First-principles data

When a nanosheet of Mo$_3$Se$_5$S is calculated with PBE (remark: doubtful), the electron affinity is 4.05 eV. We ran PBEsol on a nanosheet of SnBi$_2$Te$_4$ and found that its electron affinity is 4.41 eV. When a nanosheet of CdSc$_2$Se$_4$ is calculated with PBE, the electron affinity is 4.08 eV. We ran r2SCAN on a nanosheet of ZrSn$_3$S$_8$ (uniaxial ΔL/L$_0$ = +0.75% along the in-plane direction orthogonal to a shortest lattice vector) and found that its electron affinity is 5.92 eV. We ran PBE+D2 on a nanosheet of MnTiCl$_6$ and found that its electron affinity is 5.59 eV. When a nanosheet of GeP (biaxially strained in plane by -1%) is calculated with r2SCAN, the electron affinity is 3.89 eV. When a sheet of In2SeS is calculated with PBE+D3 (remark: doubtful), the electron affinity is 4.65 eV. We ran WC on a nanosheet of PbHgBr$_4$ (lattice fixed to that of CdHgBr$_4$) and found that its electron affinity is 4.50 eV. When a nanosheet of GeSb$_2$SeTe$_3$ is calculated with PBEsol (remark: doubtful), the electron affinity is 4.78 eV. We ran HSE06@PBE on a 2D slab of Hf₂TeSeS₂ (strained +1% along both in-plane axes) and found that its electron affinity is 4.50 eV. We ran LDA on a nanosheet of AlBN$_2$ and found that its electron affinity is 1.58 eV. When a nanosheet of P is calculated with PBE+D4, the electron affinity is 4.17 eV. When a sheet of BiSb3Te6 is calculated with LDA, the electron affinity is 3.92 eV. When a nanosheet of GeSe is calculated with PBEsol, the electron affinity is 3.43 eV. We ran PBE on a nanosheet of GeI$_2$ and found that its electron affinity is 3.87 eV. We ran HSE06@PBE on a sheet of ZrTe2 and found that its electron affinity is 4.80 eV.